First-principles data

| Compound | Case | Functional | Remark | Thermochemical threshold energy at 0 K [eV] |
|---|---|---|---|---|
| gas-phase dissociative ionization e⁻ + SiMe2(NC4H8) → SiMe2 + NC4H8⁺ (rearranged) + 2 e⁻ | ligand: pyrrolidino | PBE0-D3(BJ)//ωB97X-D3(BJ) | not checked against measurements | 8.23 |
| the gas-phase dissociative electron attachment e⁻ + Ru(NH3) → Ru⁻ + NH3 | - | CCSD(T)//ωB97X-D3(BJ) | not checked against measurements; a ground state's spin is unsure; an atom's spin-orbit lowering may be too small | -0.63 |
| gas-phase dissociative electron attachment e⁻ + InCl(NMe2)2 → InCl(NMe2)⁻ + NMe2 | - | PBE0-D3(BJ)//ωB97X-D3(BJ) | not checked against measurements | -0.41 |
| the gas-phase dissociative electron attachment e⁻ + SiMe2(OSiMe3)2 → SiMe2(OSiMe3) + OSiMe3⁻ | parent molecule: octamethyltrisiloxane | r2SCAN-D4//ωB97X-D3(BJ) | not checked against measurements | 2.96 |